| Formula | Symmetry | System | Theory | Remark | Result |
|---|---|---|---|---|---|
| ordered MoIn$_{0.5}$Ga$_{0.5}$O$_{4}$ | Imm2 | - | DFT-PBEsol | - | D(E) averaged from about 0.4 eV below to about 0.4 eV above E$_{F}$ 0.385 states/eV per atom; spin polarization ratio near the Fermi energy 37.73 %; largest local magnetic moment (spin contribution) 0.951 μ_B; MoGaO$_{4}$–MoInO$_{4}$ mixing energy (I41md endmembers as reference) 9.584 meV atom⁻¹ |
| Zr$_{3}$SiC | Cmcm | - | BEEF-vdW | - | D(E) averaged from about 0.4 eV below to about 0.4 eV above E$_{F}$ 0.650 states/eV per atom |
| barium gold nickel fluoride BaAuNiF$_{6}$ | C2 | - | B3LYP | - | largest local magnetic moment (spin contribution) 1.768 μ_B |
| Ti$_{5}$V$_{3}$C$_{2}$N$_{2}$ | Cm | (010) facet, 6.8-Å-thick slab | DFT (LDA) | - | magnetic moment 0.1 μ_B/atom |
| ordered Hf$_{0.5}$Zr$_{0.5}$Si$_{2}$C$_{3}$ | Cm | - | MACE-MPA-0 (machine-learned potential) | - | G$_{VRH}$ 55.82 GPa; VRH-averaged elastic modulus E 150.6 GPa; maximum zone-centre phonon frequency ω$_{max}$ of the modelled cell 668.2 cm⁻¹; Voigt-Reuss-Hill Poisson ratio ν$_{VRH}$ 0.349; aggregate compressional wave velocity V$_{P}$ 6.784 km s⁻¹; aggregate shear-wave velocity V$_{S}$ 3.264 km s⁻¹ |
| Ta-Al compound TaAl$_{7}$ | Fm$\bar{3}$m | Hg$_{Al}$ center (next to 10 Al and 2 Ta), substitution level 1/56 | DFT-r2SCAN | - | D(E) averaged from about 0.4 eV below to about 0.4 eV above E$_{F}$ 0.579 states/eV per atom |
| PtS$_{2}$Cl$_{2}$ | C2/m | two-dimensional crystal, number of layers: 1 | r2SCAN+rVV10 | - | electron affinity χ 6.2 eV |
| Ti-Ta-Co-Al compound Ti$_{3}$TaCoAl$_{5}$ | P4mm | - | EAM (force field) | doubtful: it relaxed to a cell whose proportions differ from the given one's by over 8% | lowest ω$_{opt}$(Γ) (< 0 if imaginary) 32.58 cm⁻¹ |
| ordered In$_{2}$S$_{0.5}$SeTe$_{1.5}$ | Cm | Bi$_{Te}$ center (site 1 of 3), substitution level 1/9 | DFT (LDA) | doubtful: it includes the strain energy of another functional's geometry | substitution energy E$_{sub}$ 0.8 eV |
| scandium zirconium oxide Sc$_{2}$Zr$_{2}$O$_{7}$ | C2/m | (110) facet, 10.6-Å-thick slab | r2SCAN+rVV10 | doubtful: it includes the strain energy of another functional's geometry | surface energy 1.0 J m-2 |
| CsPbCl$_{2}$Br | P4/mbm | - | MACE-MPA-0 (machine-learned potential) | - | cell volume per atom 38 Å^3/atom |
| cesium vanadium selenide CsVSe$_{3}$ | C222$_{1}$ | (110) facet, 19.4-Å-thick slab | DFT-PBEsol | - | calculated energy band gap 0.0 eV |
| In$_{6}$GaNAs$_{6}$ | P1 | neutral As$_{In}$ center (site 3 of 6), 42-atom supercell, elemental reference states | DFT-HSE06 | doubtful: it includes the strain energy of another functional's geometry | E$_{form}$ 1.8 eV |
| rubidium lithium cobalt chloride Rb$_{2}$LiCoCl$_{6}$ | P$\bar{3}$m1 | (11$\bar{2}$0) facet, 13.7-Å-thick slab | DFT-r2SCAN | - | calculated smallest direct gap 1.518 eV |
| Mg-Zr-In compound MgZr$_{2}$In | P4/mmm | Zn$_{Mg}$ center, substitution level 1/8 | DFT-PBEsol | - | substitution energy E$_{sub}$ -0.3 eV |
| Ta-W-Ru compound Ta$_{5}$W$_{4}$Ru | - | thin (110)-oriented layer, thickness t ≈ 9 Å | DFT-PBEsol | - | work function 4.8 eV |